Formula, Case, Functional, Remark, Energy relative to the polar orthorhombic Pca2_1 film [meV per formula unit]
Nd-doped polar orthorhombic HfO₂ (Pca2₁) with Nd on 6.25% of cation sites and charge-compensating vacancies on 1.56% of O sites, "clamped to the polar phase's (111) plane at 0% biaxial strain, in its own lowest orientation, one quasi-random Hf30Nd2O63 cell", HSE06 on r2SCAN+rVV10 geometries, not checked against measurements, 0.0
m-phase HfO₂ (P21/c) with a titanium content of 6.25% of all cations, "clamped to the polar phase's (001) plane at +1% biaxial strain, in its own lowest orientation, one quasi-random Hf30Ti2O64 cell", HSE06 on r2SCAN+rVV10 geometries, not checked against measurements, -60.0
Ga-doped polar orthorhombic ZrO₂ (Pca2₁) with Ga on 6.25% of cation sites and charge-compensating vacancies on 1.56% of O sites, "clamped to the polar phase's (001) plane at +1% biaxial strain, in its own lowest orientation, one quasi-random Zr30Ga2O63 cell", HSE06 on r2SCAN+rVV10 geometries, not checked against measurements, -4.7
tetragonal polymorph of ZrO₂ (P42/nmc), "clamped to the polar phase's (101) plane at +2% biaxial strain, in its own lowest orientation", r2SCAN+rVV10, this method missed its lab check, 16.8
"monoclinic Hf₀.₅Zr₀.₅O₂ (P21/c) alloyed with La and Ta at 6.25% and 6.25% of the metal sites, respectively", "clamped to the polar phase's (001) plane at -2% biaxial strain, in its own lowest orientation, one quasi-random Hf14Zr14La2Ta2O64 cell", r2SCAN+rVV10, not checked against measurements, -8.7
antipolar orthorhombic (Pbca) ZrO2 with La on 12.5% of the cation sites and compensating vacancies on 3.12% of the O sites, "clamped to the polar phase's (001) plane at 0% biaxial strain, in its own lowest orientation, one quasi-random Zr28La4O62 cell", GGA-PBEsol, not checked against measurements; the polar phase is strongly distorted, 3.6
tetragonal (P42/nmc) ZrO₂:La with La at a cation-site fraction of 6.25% and compensating V_O at an O-site fraction of 1.56%, "clamped to the polar phase's (001) plane at -3% biaxial strain, in its own lowest orientation, one quasi-random Zr30La2O63 cell", r2SCAN+rVV10, this method missed its lab check, -24.2
Ba-doped polar orthorhombic Hf₀.₅Zr₀.₅O₂ (Pca2₁) with Ba on 3.12% of cation sites and charge-compensating vacancies on 1.56% of O sites, "clamped to the polar phase's (001) plane at 0% biaxial strain, in its own lowest orientation, one quasi-random Zr16Hf15BaO63 cell", r2SCAN+rVV10, not checked against measurements, 0.0